Calculated properties

Mg4CuIn (space group I422) was studied in G0W0@r2SCAN, where its excited-electron lifetime at 2 eV from one-shot GW equals 7.8 fs, its G0W0 electron inelastic mean free path at 2 eV equals 6.9 nm, its G0W0 electron inelastic mean free path at 5 eV equals 2.21 nm, its inelastic lifetime τ of 2 eV holes in the G0W0 approximation equals 7.0 fs and its inelastic scattering length of holes at 2 eV in the G0W0 approximation equals 5.2 nm.
Within G0W0@r2SCAN, MoSc (space group Pm-3m, no. 221) is found to have an excited-electron lifetime at 2 eV from one-shot GW of 5.13 fs, a G0W0 electron inelastic mean free path at 2 eV of 2.2 nm, a G0W0 electron inelastic mean free path at 5 eV of 0.5 nm, an inelastic lifetime τ of 2 eV holes in the G0W0 approximation of 2.1 fs and an inelastic scattering length of holes at 2 eV in the G0W0 approximation of 0.6 nm.
CaCuRh (space group Imma, no. 74) was studied in G0W0@r2SCAN, where its excited-electron lifetime at 2 eV from one-shot GW equals 6.3 fs, its G0W0 electron inelastic mean free path at 2 eV equals 3.2 nm, its G0W0 electron inelastic mean free path at 5 eV equals 0.84 nm, its inelastic lifetime τ of 2 eV holes in the G0W0 approximation equals 3.8 fs and its inelastic scattering length of holes at 2 eV in the G0W0 approximation equals 0.9 nm.
BaRh (space group Cmcm, no. 63) was studied in G0W0@r2SCAN, where its excited-electron lifetime at 2 eV from one-shot GW equals 3.91 fs, its G0W0 electron inelastic mean free path at 2 eV equals 1.3 nm, its G0W0 electron inelastic mean free path at 5 eV equals 0.6 nm, its inelastic lifetime τ of 2 eV holes in the G0W0 approximation equals 2.5 fs and its inelastic scattering length of holes at 2 eV in the G0W0 approximation equals 0.5 nm.
Al10CaIr2 (space group Cmcm, no. 63) was studied in G0W0@r2SCAN, where its excited-electron lifetime at 2 eV from one-shot GW equals 13.9 fs, its G0W0 electron inelastic mean free path at 2 eV equals 5.5 nm, its G0W0 electron inelastic mean free path at 5 eV equals 1.0 nm, its inelastic lifetime τ of 2 eV holes in the G0W0 approximation equals 13.7 fs and its inelastic scattering length of holes at 2 eV in the G0W0 approximation equals 4.59 nm.
SeTaTi (space group P4/nmm, no. 129) was studied in G0W0@r2SCAN, where its excited-electron lifetime at 2 eV from one-shot GW equals 4.6 fs, its G0W0 electron inelastic mean free path at 2 eV equals 1.3 nm, its G0W0 electron inelastic mean free path at 5 eV equals 0.4 nm, its inelastic lifetime τ of 2 eV holes in the G0W0 approximation equals 3.7 fs and its inelastic scattering length of holes at 2 eV in the G0W0 approximation equals 1.2 nm.
Within G0W0@r2SCAN, N4ScTi3 (space group I4/mmm, no. 139) is found to have an excited-electron lifetime at 2 eV from one-shot GW of 2.8 fs, a G0W0 electron inelastic mean free path at 2 eV of 0.6 nm, a G0W0 electron inelastic mean free path at 5 eV of 0.3 nm, an inelastic lifetime τ of 2 eV holes in the G0W0 approximation of 4.8 fs and an inelastic scattering length of holes at 2 eV in the G0W0 approximation of 3.08 nm.
Within G0W0@r2SCAN, BiInSr (space group Pnma, no. 62) is found to have an excited-electron lifetime at 2 eV from one-shot GW of 7.8 fs, a G0W0 electron inelastic mean free path at 2 eV of 3.21 nm, a G0W0 electron inelastic mean free path at 5 eV of 0.8 nm, an inelastic lifetime τ of 2 eV holes in the G0W0 approximation of 9.0 fs and an inelastic scattering length of holes at 2 eV in the G0W0 approximation of 2.8 nm.
ordered YSe0.75S0.25 (space group I4/mmm, no. 139) (start: r²SCAN) was studied in G0W0@r2SCAN, where its excited-electron lifetime at 2 eV from one-shot GW equals 4.5 fs, its G0W0 electron inelastic mean free path at 2 eV equals 2.5 nm, its inelastic lifetime τ of 2 eV holes in the G0W0 approximation equals 3.0 fs, its inelastic scattering length of holes at 2 eV in the G0W0 approximation equals 1.9 nm and its G0W0 electron inelastic mean free path at 5 eV equals 0.7 nm.
Y5SbTe4 (space group I4/mmm) was studied in G0W0@r2SCAN, where its excited-electron lifetime at 2 eV from one-shot GW equals 3.8 fs, its G0W0 electron inelastic mean free path at 2 eV equals 1.32 nm, its G0W0 electron inelastic mean free path at 5 eV equals 0.6 nm, its inelastic lifetime τ of 2 eV holes in the G0W0 approximation equals 11.7 fs and its inelastic scattering length of holes at 2 eV in the G0W0 approximation equals 5.8 nm.
Within G0W0@r2SCAN, C4MoTi3 (space group R-3m, no. 166) is found to have an excited-electron lifetime at 2 eV from one-shot GW of 8.3 fs, a G0W0 electron inelastic mean free path at 2 eV of 2.2 nm, a G0W0 electron inelastic mean free path at 5 eV of 1.6 nm, an inelastic lifetime τ of 2 eV holes in the G0W0 approximation of 14.4 fs and an inelastic scattering length of holes at 2 eV in the G0W0 approximation of 7.5 nm.
VIrBe4 (space group F-43m) (start: r²SCAN) was studied in G0W0@r2SCAN, where its excited-electron lifetime at 2 eV from one-shot GW equals 2.13 fs, its G0W0 electron inelastic mean free path at 2 eV equals 1.1 nm, its inelastic lifetime τ of 2 eV holes in the G0W0 approximation equals 10.1 fs, its inelastic scattering length of holes at 2 eV in the G0W0 approximation equals 2.6 nm and its G0W0 electron inelastic mean free path at 5 eV equals 0.9 nm.
Within G0W0@r2SCAN, alpha-Ta5Si3 (space group I4/mcm) is found to have an excited-electron lifetime at 2 eV from one-shot GW of 9.3 fs, a G0W0 electron inelastic mean free path at 2 eV of 3.0 nm, a G0W0 electron inelastic mean free path at 5 eV of 0.6 nm, an inelastic lifetime τ of 2 eV holes in the G0W0 approximation of 7.0 fs and an inelastic scattering length of holes at 2 eV in the G0W0 approximation of 1.2 nm.
Si3Y4Zr (space group P-31m, no. 162) was studied in G0W0@r2SCAN, where its excited-electron lifetime at 2 eV from one-shot GW equals 4.5 fs, its G0W0 electron inelastic mean free path at 2 eV equals 1.1 nm, its G0W0 electron inelastic mean free path at 5 eV equals 0.3 nm, its inelastic lifetime τ of 2 eV holes in the G0W0 approximation equals 4.6 fs and its inelastic scattering length of holes at 2 eV in the G0W0 approximation equals 1.0 nm.
Ga2LuNi (space group Cmcm, no. 63) was studied in G0W0@r2SCAN, where its excited-electron lifetime at 2 eV from one-shot GW equals 9.8 fs, its G0W0 electron inelastic mean free path at 2 eV equals 4.0 nm, its G0W0 electron inelastic mean free path at 5 eV equals 1.1 nm, its inelastic lifetime τ of 2 eV holes in the G0W0 approximation equals 6.6 fs and its inelastic scattering length of holes at 2 eV in the G0W0 approximation equals 0.8 nm.
Within G0W0@r2SCAN, Hf4CN (space group P-3m1) (start: r²SCAN) is found to have an excited-electron lifetime at 2 eV from one-shot GW of 4.9 fs, a G0W0 electron inelastic mean free path at 2 eV of 2.9 nm, an inelastic lifetime τ of 2 eV holes in the G0W0 approximation of 2.3 fs, an inelastic scattering length of holes at 2 eV in the G0W0 approximation of 0.6 nm and a G0W0 electron inelastic mean free path at 5 eV of 0.8 nm.
CaAg2Ga (space group Pnma) was studied in G0W0@r2SCAN, where its excited-electron lifetime at 2 eV from one-shot GW equals 7.1 fs, its G0W0 electron inelastic mean free path at 2 eV equals 2.5 nm, its G0W0 electron inelastic mean free path at 5 eV equals 0.5 nm, its inelastic lifetime τ of 2 eV holes in the G0W0 approximation equals 5.1 fs and its inelastic scattering length of holes at 2 eV in the G0W0 approximation equals 3.1 nm.
C4HfTa3 (space group Pm-3m, no. 221) was studied in G0W0@r2SCAN, where its excited-electron lifetime at 2 eV from one-shot GW equals 10.2 fs, its G0W0 electron inelastic mean free path at 2 eV equals 7.6 nm, its G0W0 electron inelastic mean free path at 5 eV equals 1.4 nm, its inelastic lifetime τ of 2 eV holes in the G0W0 approximation equals 14.7 fs and its inelastic scattering length of holes at 2 eV in the G0W0 approximation equals 10.6 nm.
Within G0W0@r2SCAN, Ag3Pd4 (space group Immm, no. 71) is found to have an excited-electron lifetime at 2 eV from one-shot GW of 9.7 fs, a G0W0 electron inelastic mean free path at 2 eV of 12.6 nm, a G0W0 electron inelastic mean free path at 5 eV of 3.3 nm, an inelastic lifetime τ of 2 eV holes in the G0W0 approximation of 1.9 fs and an inelastic scattering length of holes at 2 eV in the G0W0 approximation of 0.4 nm.
211 MAX phase AlCNb2 was studied in G0W0@r2SCAN, where its excited-electron lifetime at 2 eV from one-shot GW equals 8.3 fs, its G0W0 electron inelastic mean free path at 2 eV equals 3.2 nm, its G0W0 electron inelastic mean free path at 5 eV equals 0.8 nm, its inelastic lifetime τ of 2 eV holes in the G0W0 approximation equals 9.0 fs and its inelastic scattering length of holes at 2 eV in the G0W0 approximation equals 2.7 nm.
Within G0W0@r2SCAN, SbSn4Te5 (space group I4/mmm, no. 139) (start: r²SCAN) is found to have an excited-electron lifetime at 2 eV from one-shot GW of 10.5 fs, a G0W0 electron inelastic mean free path at 2 eV of 13.0 nm, an inelastic lifetime τ of 2 eV holes in the G0W0 approximation of 19.0 fs, an inelastic scattering length of holes at 2 eV in the G0W0 approximation of 15.0 nm and a G0W0 electron inelastic mean free path at 5 eV of 2.1 nm.
Within G0W0@r2SCAN, Sr2Pd (space group C2/m) is found to have an excited-electron lifetime at 2 eV from one-shot GW of 3.6 fs, a G0W0 electron inelastic mean free path at 2 eV of 1.1 nm, a G0W0 electron inelastic mean free path at 5 eV of 0.3 nm, an inelastic lifetime τ of 2 eV holes in the G0W0 approximation of 8.6 fs and an inelastic scattering length of holes at 2 eV in the G0W0 approximation of 1.5 nm.
CdI2-type PdTe2 was studied in G0W0@r2SCAN, where its excited-electron lifetime at 2 eV from one-shot GW equals 4.1 fs, its G0W0 electron inelastic mean free path at 2 eV equals 2.7 nm, its G0W0 electron inelastic mean free path at 5 eV equals 2.5 nm, its inelastic lifetime τ of 2 eV holes in the G0W0 approximation equals 8.6 fs and its inelastic scattering length of holes at 2 eV in the G0W0 approximation equals 5.7 nm.
Ti3Pb (space group P63/mmc) was studied in G0W0@r2SCAN, where its excited-electron lifetime at 2 eV from one-shot GW equals 4.1 fs, its G0W0 electron inelastic mean free path at 2 eV equals 0.5 nm, its G0W0 electron inelastic mean free path at 5 eV equals 0.2 nm, its inelastic lifetime τ of 2 eV holes in the G0W0 approximation equals 3.8 fs and its inelastic scattering length of holes at 2 eV in the G0W0 approximation equals 0.6 nm.